Calculated properties

Within RPBE, diffusion of the pair of substitutional Ta and a vacancy on Si sites along the (211) twin boundary in C11b MoSi2 (remark: not checked against measurements; may be too low, as the bulk's cell is small) is found to have a segregation energy from the same defect in bulk MoSi2 (negative if bound) of -2.67 eV.

diffusion of the pair of substitutional P and a vacancy on Si sites along the coincidence interface of tetragonal MoSi2(110) with N-terminated TiN(111) (matched at 4:9 surface cells, rotated by 0.1°, TiN strained by 0.9% and 0.6%) was studied in DFT (PBEsol) (remark: the same calculation in r2SCAN missed its lab check; an idealized interface), where its segregation energy from the same defect in bulk MoSi2 (negative if bound) equals -0.93 eV.

Within r2SCAN meta-GGA, diffusion of the interstitial H along the coincidence interface of tetragonal MoSi2(110) with Ru(0001) (matched at 7:19 surface cells, rotated by 4.2°, Ru strained by 1.6% and 1.3%) (remark: this method missed its lab check; an idealized interface) is found to have a segregation energy from the same defect in bulk MoSi2 (negative if bound) of -1.00 eV.